[MACE-MPA-0 (machine-learned potential)] α-SnO [P4/nmm], neutral vacancy on the oxygen sublattice, 32-atom supercell, O-rich conditions (remark: doubtful: it includes the strain energy of another functional's geometry): defect formation energy = 3.80 eV
[LDA] In4Al2As3Sb3 [P1], neutral Sb vacancy (next to 4 In), 24-atom cell, from the pure elements (remark: doubtful: it includes the strain energy of another functional's geometry): defect formation energy = 2.03 eV
[PBE] HfC [P6₃/mmc], neutral interstitial copper atom, 32-atom supercell, C-rich conditions (remark: doubtful): defect formation energy = 1.89 eV
[revPBE] ZnS [P4₂/mnm], neutral interstitial hydrogen atom, 32-atom supercell, S-rich conditions (remark: doubtful: it includes the strain energy of another functional's geometry): defect formation energy = 2.27 eV
[r2SCAN] ordered In₀.₂₅Ga₀.₂₅Al₀.₅N [P-42m], neutral indium antisite on the aluminum site, pure-element reservoirs, 32-atom supercell: defect formation energy = 3.22 eV
[PET-OMAD-S (machine-learned potential)] alpha-rhombohedral B, neutral interstitial helium atom, pure-element reservoirs, 48-atom supercell: defect formation energy = 1.44 eV
[MACE-MPA-0 (machine-learned potential)] ZnHgSeSO₈ [Pm], neutral vacancy on the oxygen sublattice (site 3 of 6), pure-element reservoirs, 24-atom supercell: defect formation energy = 2.50 eV
[PBEsol] SrAuSi3 [I4mm], neutral N interstitial, under +0.75% of biaxial strain in the (001) plane (on the ordered crystal's own axes), 25-atom cell, from the pure elements: defect formation energy = -0.20 eV
[MACE-MPA-0 (machine-learned potential)] MgZnO2 [P3m1], neutral O vacancy (site 5 of 6), 36-atom cell, from the pure elements: defect formation energy = 5.83 eV
[SevenNet-0 (machine-learned potential)] Na₃As [P6₃/mmc], neutral interstitial hydrogen atom, 24-atom supercell, Na-rich conditions: defect formation energy = 0.09 eV
[PBEsol] ordered WSe₁.₇₅Te₀.₂₅ [P3m1], neutral vacancy on the tungsten sublattice (site 2 of 4), pure-element reservoirs, 36-atom supercell (remark: doubtful: it includes the strain energy of another functional's geometry): defect formation energy = 4.87 eV
[rev-vdW-DF2] Ta2PdS6 [C2/m], neutral Pd-on-S antisite (site 2 of 3), 27-atom cell, from the pure elements: defect formation energy = 2.11 eV
[MACE-MPA-0 (machine-learned potential)] MgCdZn2O4 [Pm], neutral O interstitial, 32-atom cell, from the pure elements: defect formation energy = 1.16 eV
[PBEsol] Cu3In2GaSe6 [P-4m2], neutral In vacancy, 24-atom cell, from the pure elements: defect formation energy = 2.76 eV
[SevenNet-l3i5 (machine-learned potential)] AlBN₂ [Cm], neutral vacancy on the nitrogen sublattice (site 3 of 4), -0.5% biaxial strain in the (001) plane of the ordered structure, 32-atom supercell, referenced to the pure elements: defect formation energy = 5.26 eV
[LDA] α-Al₃Y, neutral vacancy on the yttrium sublattice, 24-atom supercell, Al-rich conditions (remark: doubtful: it includes the strain energy of another functional's geometry): defect formation energy = 1.69 eV
[PBEsol] PbHgTi₄C₂ [P-6m2], neutral titanium self-interstitial, pure-element reservoirs, 32-atom supercell: defect formation energy = 3.80 eV
[PBEsol] YPbPS [P4/mmm], neutral S-on-P antisite, 32-atom cell, from the pure elements: defect formation energy = -1.09 eV
[r2SCAN] IrNi₃Ge₂Si₂ [I4mm], neutral silicon antisite on the germanium site (6-fold site), pure-element reservoirs, 32-atom supercell (remark: doubtful: it includes the strain energy of another functional's geometry): defect formation energy = -0.54 eV
[vdW-DF2] ReMo₂TaS₈ [Pmm2], neutral molybdenum self-interstitial, pure-element reservoirs, 24-atom supercell (remark: doubtful: it includes the strain energy of another functional's geometry): defect formation energy = 3.49 eV
[PBEsol] alpha-As, neutral monovacancy, pure-element reservoirs, 32-atom supercell: defect formation energy = 1.55 eV
[PBEsol] aktashite (Hg₃Cu₆As₄S₁₂), neutral vacancy on the arsenic sublattice (site 2 of 2), pure-element reservoirs, 25-atom supercell: defect formation energy = 1.55 eV
[LDA] AlGaInSb₃ [P3m1], neutral antimony self-interstitial, pure-element reservoirs, 24-atom supercell (remark: doubtful: it includes the strain energy of another functional's geometry): defect formation energy = 2.31 eV
[revPBE] ordered Hf₀.₅Zr₁.₅Au₃In₃ [Fmm2], neutral zirconium self-interstitial, pure-element reservoirs, 32-atom supercell (remark: doubtful: it includes the strain energy of another functional's geometry): defect formation energy = 1.99 eV